First-principles data

crystal & system & functional & remark & result \\
\hline
clean W(110) & surface W atom (bonded to H and 10 W, and to Si of the adsorbate; 0.1 Å above the adsorbate-free surface's top heavy atom; one of 2 alike) beside the adsorbed product of the step SiH2Cl2 → SiH2Cl* + Cl*, surface coverage 0.88 nm⁻² & r²SCAN on r²SCAN+rVV10 geometries & the product may have lower forms & ground-state Bader charge of W 0.14 e; Bader charge of W with the core hole (hole charge included) -0.50 e \\
α-cristobalite SiO$_{2}$ (101) with silanol number α$_{OH}$ = 4.9 nm⁻² (single silanols) & W atom (in F4HOW; bonded to O and 4 F, and to O of the surface) of the adsorbed product of the step O-WF5* + H2O → O-WF4(OH)* + HF (earlier: WF6 binds at O-H and loses F as HF), surface coverage 0.61 nm⁻² & r²SCAN on r²SCAN+rVV10 geometries & the product may have lower forms; less sure, as electrons probably drifted into a level that the hole pulls down & Bader charge of W with the core hole (hole charge included) 3.19 e; change in adsorbate Bader electron population from the ground state to the core-hole state (overestimates electron transfer) 0.40 \\